HSE06 on r2SCAN geometries predicts that the anti-phase boundary on the (110) plane in gallium(III) phosphide (F-43m, cubic) (periodic faults 28 Å apart, after lateral sliding from ideal registry, at −3% strain along the plane normal, accounting for work done against the constant load) (remark: not checked against measurements) has a computed band gap narrowing of 0.489 eV, a valence band edge relative to the perfect crystal's of 0.363 eV, a conduction band edge relative to the perfect crystal's of -0.126 eV and a computed band gap without the fault of 1.982 eV.
harmonic transition-state theory on rev-vdW-DF2 gives the reaction H2* + O* → OH* + H* on Ru(0001) precovered with 7.9 O per nm² (1.02 nm² cell) (remark: this method missed its lab check on clean surfaces' barriers) a log10 of the forward rate constant in s⁻¹ (200 °C, per site at unit coverages) of 5.7, a log10 of the forward rate constant in s⁻¹ (300 °C, per site at unit coverages) of 6.9, a log10 of the forward rate constant in s⁻¹ (400 °C, per site at unit coverages) of 7.8 and a log10 of the backward rate constant in s⁻¹ (300 °C, per site at unit coverages) of 5.5.
optB88-vdW//rev-vdW-DF2 gives adsorbed Al(C5H7O2)I2 on the mixed Al–Sc-terminated (111) facet of Al3Sc (acac: acetylacetonate) (remark: the same calculation in rev-vdW-DF2 missed its lab check on binding energies) a harmonic free energy of adsorption at 10 Pa (200 °C) of -0.93 eV, a harmonic free energy of adsorption at 10 Pa (300 °C) of -0.61 eV and a harmonic free energy of adsorption at 10 Pa (400 °C) of -0.30 eV.
GGA-PBEsol predicts that Si_Nb-V_Nb pair in niobium disilicide (P6_222, hexagonal) (remark: not checked against measurements) has a binding energy (positive if they attract) (Nb vacancy and Si on Nb's site) of 0.34 eV.
HSE06 on r2SCAN+rVV10 geometries gives polar orthorhombic (Pca21) HfO2 with Ce on 6.25% of the cation sites ((111) film at -1% biaxial strain, one quasi-random Hf30Ce2O64 cell, lowest unconstrained path found for polarization reversal in 32 formula units) a computed band gap (at the transition state) of 4.08 eV.
LAK on r2SCAN geometries predicts that an In atom (bonded to 5 O at 2.04 to 2.27 Å) in a-InGaZnO4 at a low density of 4.75 g/cm³ (no defects, quench #4) (remark: such values missed their lab check, which had only other elements; a learned potential made the glass) has a quadrupole coupling C_Q of ¹¹⁵In of 240 MHz.
HSE06 at r2SCAN's lattice predicts that the complex formed by a substitutional tin impurity and a hydrogen interstitial defect (Sn_Si–H_i) in c-silicon (charge -1, C3v symmetry, local vibrational mode: the highest of 2, mainly a stretch of Si-H) (remark: rough, as the stretch pulls hard on its neighbours) has a harmonic wavenumber (64-site cell, one k-point) of 1363 cm-1.
rev-vdW-DF2 on r2SCAN+rVV10 geometries gives one triplet O2 molecule in amorphous HfSiO4 network (min.-energy site, 1 cell, d(center–nearest atom) = 2.92 Å in pristine glass, min. contact d(O···O) = 2.89 Å) (remark: not checked against measurements; a learned potential made the glass; the search can miss sites where the gas takes an electron or reacts) a solution energy (from the free gas, negative if bound) of -0.26 eV.
r²SCAN predicts that ScAlGe (Cmcm, orthorhombic) (DFT-r2SCAN optimised structure, a0 < c0 < b0) has a ballistic conductance per area (across the (001) plane) of 0.333 ×10¹⁵ S/m², a ballistic conductance per area (across the (100) plane) of 0.478 ×10¹⁵ S/m², a ballistic conductance per area (across the (010) plane) of 0.318 ×10¹⁵ S/m², a ballistic conductance per area (across the (110) plane) of 0.461 ×10¹⁵ S/m², a ballistic conductance per area (across the (101) plane) of 0.433 ×10¹⁵ S/m² and a ballistic conductance per area (across the (011) plane) of 0.339 ×10¹⁵ S/m².
rev-vdW-DF2 gives Mo(CO)2(NO) on Mo(110) (remark: some starts fell apart, so it may be short-lived) a shortest bond from adsorbate Mo to surface Mo of 2.58 Å, a shortest bond from adsorbate C to surface Mo of 2.05 Å, a shortest bond from adsorbate O to surface Mo of 2.09 Å, a shortest bond from adsorbate N to surface Mo of 2.01 Å, a longest Mo-C bond length within the adsorbate of 2.39 Å and a longest C-O bond length within the adsorbate of 1.31 Å.
rev-vdW-DF2 predicts that CH3CCH on W(110) has a zero-point energy change on adsorption of 0.05 eV, a net Bader charge on the adsorbate of -1.20 e, a work function change on adsorption (one adsorbate per 1.14 nm²) of -0.46 eV and a highest harmonic wavenumber of the adsorbate of 2991 cm-1.
r²SCAN predicts that a Ga atom (bonded to 4 O at 1.82 to 1.91 Å) in amorphous gallium zinc oxide with an atomic Ga:Zn ratio of 1:2 (no defects, quench #2) (remark: such values missed their lab check; a learned potential made the glass) has a quadrupole coupling C_Q of ⁷¹Ga of 22.8 MHz and a field-gradient asymmetry η of 0.70.
r²SCAN gives an In atom (bonded to 5 O; 3.93 Å from the defect) at an O vacancy (charge +2; the missing O was bonded to 1 Ga and 3 Zn; nearest metals Ga at 1.8 Å, Zn at 2.0 Å, Zn at 2.2 Å, Zn at 2.7 Å and In at 3.6 Å) in amorphous mixed oxide of indium, gallium and zinc in the atomic proportions 2:1:2 (remark: such values missed their lab check, which had only other elements; a learned potential made the glass) a quadrupole coupling C_Q of ¹¹⁵In of 114 MHz and a field-gradient asymmetry η of 0.71.
harmonic transition-state theory on r2SCAN+rVV10//rev-vdW-DF2 gives the reaction CH3Cl* → CH3* + Cl* on Si-terminated HfSi(210) (axes b < c < a) (remark: the same calculation in rev-vdW-DF2 missed its lab check on barriers) a log10 of the forward rate constant in s⁻¹ (200 °C) of 5.7, a log10 of the forward rate constant in s⁻¹ (300 °C) of 7.0, a log10 of the forward rate constant in s⁻¹ (400 °C) of 7.9, a log10 of the backward rate constant in s⁻¹ (300 °C, per site at unit coverages) of -5.1 and a log10 of the reaction probability per collision from the gas (300 °C) of -1.2.
HSE predicts that wurtzite Al0.67Sc0.33N:Ti with 6.25% cation-site substitution and 2.08% of cation sites vacant for charge compensation (unstressed, disorder represented by a single Al28Sc16Ti3N48 quasirandom cell) (remark: the same calculation in r2SCAN+rVV10 missed its lab check) has an optical permittivity perpendicular to c of 4.99 and an optical permittivity along c of 5.26.
r2SCAN+rVV10 predicts that a surface Ru atom (bonded to H, 6 Al and 4 Ru; 0.1 Å above the adsorbate-free surface's top heavy atom) beside reacted EtSH (split into C2H5S (on Ru) and H (on Ru)) on bare RuAl(110) (coverage 1.00 per nm²) (remark: other products may be lower) has a bond length Ru-H of 1.84 Å, a shortest bond length Ru-Al of 2.57 Å, a longest bond length Ru-Al of 2.62 Å, a shortest bond length Ru-Ru of 2.96 Å and a longest bond length Ru-Ru of 3.04 Å.
r2SCAN+rVV10 gives a shorted capacitor of tetragonal (P4mm) PbZr0.5Ti0.5O3 (001) between VO2-ended SrVO3(001) electrodes (17 cation planes thick, ending in PbO, ordered alloy, cubic perovskite SrVO3 strained to fit the film, abrupt single-domain model, at the interface that the polarization points away from) (remark: not checked against measurements) an areal density of contacts from the film's Pb to the electrode's Sr of 6.3 per nm², a shortest length of contacts from the film's Pb to the electrode's Sr of 3.91 Å and a mean length of contacts from the film's Pb to the electrode's Sr of 3.91 Å.
GGA-PBEsol gives P42/nmc-phase HfO2 whose cation sites are 3.12% Ba and whose O sites are 1.56% vacant, the vacancies compensating the dopant (in-plane cell vectors of the polar phase's (111) plane scaled by -2% biaxial strain, own orientation of lowest energy, one special quasi-random Hf31BaO63 cell) (remark: the same calculation in r2SCAN+rVV10 missed its lab check; the tetragonal cell is distorted, and is tetragonal only on average) an energy relative to the polar Pca21 film of 27.8 meV per formula unit.
PBEsol + Kubo-Greenwood predicts that Ta30Al45N25 with an amorphous structure (simulated melt quench, clamped nuclei) (remark: the same calculation in r2SCAN missed its lab check on glasses; a learned potential made the glass) has a residual resistivity of 242 μΩ cm.
B2GP-PLYP-D3(BJ)//ωB97X-D3(BJ) predicts that the electron-induced dipolar dissociation of gaseous ZrF4(NH3) into F⁻ and ZrF3(NH3)⁺ (remark: not checked against measurements) has a thermochemical threshold energy at 0 K of 9.40 eV.
optB88-vdW//PBE0-D3(BJ) predicts that the gas-phase reaction Pt(CH3)3Cp → Pt(CH3)3 + Cp (remark: not checked against measurements) has a reaction enthalpy at 298 K of 272.7 kJ/mol.
TASK on r2SCAN+rVV10 geometries predicts that a shorted capacitor of polar (Pca21) ZrO2 (001) between Si-ended CoSi2(001) electrodes (8 cation planes thick, fluorite-type CoSi2 strained to fit the film, abrupt single-domain model, polarization counted from cubic fluorite) (remark: not checked against measurements) has an out-of-plane electric field in the film (negative if it opposes the polarization) of 0.1 MV/cm.
LDA predicts that a coherent rutile TiO2/SiO2 multilayer with periodic (100) stacking (alternating 7 and 1 cation planes, zero stress, space group P2/m, ideal rutile axes) (remark: the same calculation in r2SCAN+rVV10 missed its lab check; undoped rutile TiO2 comes out much too soft) has a soft-mode frequency along a of 199 cm-1, a soft-mode frequency along b of 175 cm-1, a soft-mode frequency along c of 142 cm-1, a soft-mode share of the ionic permittivity along a of 0.31, a soft-mode share of the ionic permittivity along b of 0.34 and a soft-mode share of the ionic permittivity along c of 0.61.
harmonic transition-state theory on rev-vdW-DF2 predicts that the decomposition of surface-bound (CH3)3CNH2 to surface-bound CH3C(CH2)(CH3)NH2 and H on Ir(111) with 11.6 coadsorbed F atoms per nm² (supercell area of 1.03 nm²) (remark: this method missed its lab check on clean surfaces' barriers; any barrier to entering the layer is left out; may be too fast, as any rise to the separated fragments isn't counted) has a log10 of the reaction probability per collision from the gas (300 °C, if the layer doesn't block it) of 0.0.